Computed values

reaction MoOCl3(g) + NH3(g) → Mo(s) + 1/2 N2(g) + 1/2 O2(g) + 3 HCl(g)
functional: ωB97M(2) with measured sublimation enthalpies
remark: the same calculation in ωB97M-V missed its lab check
heat of reaction at 298 K (ΔH): 2.67 eV